K3TaSeTe3 [R3m], neutral Te-on-Ta antisite, 32-atom cell / r2SCAN0 / calculated energy gap between occupied and unoccupied states: 1.665 eV / total spin moment per cell: 1 μB / maximum local spin moment: 0.209 μB
rhombohedral Cu3NiSeTe3 [No. 160] / revTPSS / calculated Eg: 0.00 eV
hexagonal Ba2Ga3Si [No. 187], Ba_{i}^0, 24 atoms per supercell, pure elements as reference / DFT-PBEsol / E_form: 2.10 eV
ScZr5Ru4 [P4/mmm], Na substituting for Zr (site 3 of 3), 1 in 20 / r2SCAN+SOC / density of states within about 0.4 eV of the Fermi energy: 0.687 states/eV per atom